Simulation summary

Crystal & Symmetry & Functional & Result \\
\hline
IrSb2 & Fm-3m & r²SCAN+rVV10 & E$_{form}$ -0.1 eV per atom \\
K2NaLiSe2 & P-4m2 & G0W0+BSE & index of refraction n at a wavelength of 589 nm accounting for electron-hole attraction 2.093 \\